{"formula": "Mg5 P4 Sr1", "sg": "#164", "xc": "PBEsol", "bulk modulus [GPa]": 61}
{"formula": "Al4 Br1 Cl1 I2 Te4", "sg": "#1", "xc": "MACE-MPA-0+D3(BJ) (machine-learned potential)", "remark": "without LO-TO splitting", "highest Γ-point phonon frequency [cm⁻¹]": 478}
{"formula": "Pb2 Sn1 Sr1 Te4", "sg": "#10", "xc": "PBEsol", "cell volume per atom [Å^3/atom]": 33.7}
{"formula": "Be1 Cd1 Se2", "sg": "#8", "case": "under 1 GPa", "xc": "DD-PBE0", "calculated band gap Eg [eV]": 2.59}
{"formula": "CsGeSbBr6", "sg": "P312", "xc": "r2SCAN+D3(BJ)", "remark": "without LO-TO splitting", "highest Γ-point phonon frequency [cm⁻¹]": 192}
{"formula": "Ag1 Al1 Se4 Si1", "sg": "#82", "case": "+2% [001] uniaxial strain", "xc": "MS-B86bl", "cell volume per atom [Å^3/atom]": 25.5}
{"formula": "Mg1 Se1 Te2 Zn2", "sg": "#156", "xc": "PET-OMAD-S (machine-learned potential)", "elastic stiffness c44 [GPa]": 15.95, "polycrystalline Poisson's ratio ν (Hill average)": 0.321, "aggregate compressional wave velocity VP [km/s]": 3.814, "polycrystalline transverse sound velocity [km/s]": 1.960, "Debye temperature derived from elastic moduli [K]": 216.2}
{"formula": "TaW2N3", "sg": "P63mc", "xc": "HSE06", "remark": "doubtful: it includes the strain energy of another functional's geometry", "heat of formation [eV atom⁻¹]": -0.16}
{"formula": "Be1 Hg4 Se5", "sg": "#82", "case": "(001) plane strained biaxially by +1%", "xc": "vdW-DF2", "calculated band gap Eg [eV]": 0.00}
{"formula": "CsK2InCl6", "sg": "R3", "case": "+2% biaxial strain in the (0001) plane", "xc": "B3PW91", "calculated band gap Eg [eV]": 5.40}
{"formula": "ScNaTe2", "sg": "P-421m", "xc": "PBEsol", "cell volume per atom [Å^3/atom]": 27.8}
{"formula": "Nb5 S12 Ta1 Zr2", "sg": "#1", "xc": "vdW-DF-C09", "remark": "doubtful", "direction-averaged hole mass mh (harmonic mean) [mₑ]": 3.673}
{"formula": "Be2 Cd2 S3 Se1", "sg": "#156", "xc": "HSE06", "calculated band gap Eg [eV]": 2.04}
{"formula": "Mo3 Ni1", "sg": "#65", "xc": "r2SCAN+rVV10", "cell volume per atom [Å^3/atom]": 14.2}
{"formula": "C3 Ta1 V5", "sg": "#146", "xc": "PBEsol", "bulk modulus [GPa]": 238}
{"formula": "As1 Zr1", "sg": "#186", "xc": "HSE06", "DOS near EF (about ±0.2 eV) [states/eV per atom]": 1.513, "⟨vF⟩ [10⁵ m/s]": 1.684}
{"formula": "Sr2ZnSe2F2", "sg": "P-4m2", "xc": "RS-DDH", "calculated direct gap Eg,dir [eV]": 3.653}
{"formula": "K1 Li1 S2 Zn1", "sg": "#119", "xc": "HSE06", "cell parameter a [Å]": 3.959, "c lattice constant [Å]": 13.32, "mass density [g/cm^3]": 2.793, "average nearest-neighbor distance ⟨dNN⟩ [Å]": 2.600}
{"formula": "Au1 Ca1 Si2", "sg": "#194", "xc": "PBEsol", "cell volume per atom [Å^3/atom]": 19.8}
{"formula": "pyrite-type PtSb2", "sg": "#205", "xc": "SevenNet-0 (machine-learned potential)", "lowest zone-center optical phonon frequency (negative if imaginary) [cm⁻¹]": 41.57}
{"formula": "Ba2 Ir2 Zn1", "sg": "#71", "xc": "r2SCAN+D3(BJ)-ATM", "heat of formation [eV atom⁻¹]": -0.26}
{"formula": "As2 Nb3 Si1 Zr3", "sg": "#189", "xc": "AM05", "remark": "doubtful: it includes the strain energy of another functional's geometry", "heat of formation [eV atom⁻¹]": -0.83}
{"formula": "Al1 Pt6 Zr1", "sg": "#123", "xc": "HSE06", "DOS near EF (about ±0.2 eV) [states/eV per atom]": 0.351}
{"formula": "Ag4OBrI", "sg": "I4mm", "xc": "TPSS", "DOS near EF (about ±0.2 eV) [states/eV per atom]": 0.296}